compound	symmetry	case	method	remark	common logarithm of the equilibrium Cl-to-host atom ratio in solid solution at 100 °C	common logarithm of the equilibrium Cl-to-host atom ratio in solid solution at 400 °C	common logarithm of the equilibrium Cl-to-host atom ratio in solid solution at 800 °C
Fe	Im-3m	interstitial Cl, ferromagnetic, under 1 bar each of HCl and H2, if no compound forms	r2SCAN on rescaled RPBE geometries	not checked against measurements; the small cell strains the interstitial, raising its energy; this functional tends to overestimate metals' moments	-68.9	-40.4	-27.1